Calculated properties

With r2SCAN+D3(BJ), we obtain for CdAl₂GeO₆ (P3̄m1) (in the unit cell of ZnAl₂GeO₆) a reflectivity at 589 nm of 9.040 %, an index of refraction n for 589 nm light of 1.859, an extinction coefficient k at 589 nm of 0.030, an index of refraction n for 193 nm light of 2.081 and an extinction coefficient k at 193 nm of 0.400.

Calculations on K₄HClBr₂ (P2/m) with r²SCAN yield a lowest zone-center optical phonon frequency (negative if imaginary) of 48.56 cm-1.

Calculations on V₃MoC₄ (P4/mmm) with HSEsol yield a DOS within ~0.2 eV of EF of 0.418 states/eV per atom, a modulus of rigidity (Hill average) of 257.9 GPa, a Hill-averaged Young's modulus of 627.5 GPa, an elastic stiffness coefficient c11 of 710.1 GPa, an elastic stiffness coefficient c12 of 243.3 GPa and an elastic stiffness coefficient c13 of 155.6 GPa.

With PET-MAD-S 1.6 (machine-learned potential), we obtain for Mg₂TlAl₂ (P2/m) a compression modulus of 46 GPa.

With r²SCAN, we obtain for Zr₂Rh₄FeNi (Cmmm) a ρ_calc of 9.847 g/cc, an average nearest-neighbor distance ⟨dNN⟩ of 2.658 Å, a cell parameter a of 7.137 Å, a b-axis lattice constant of 8.199 Å, a lattice constant c of 4.084 Å and a mean bond length between the Fe site and its 12 nearest neighbours of 2.789 Å.

With MACE-MPA-0 (machine-learned potential), we obtain for FeGaSn (Pmmm) (remark: not the ground state) a ΔHf of 0.0 eV atom⁻¹.

With r²SCAN, we obtain for Li₂BaAsP (I4mm) a volume of 21 Å3/atom.

With PBEsol, we obtain for CoIr₂Ni₃Si₆ (P4mm) a DOS within ~0.4 eV of EF of 0.518 states/eV per atom.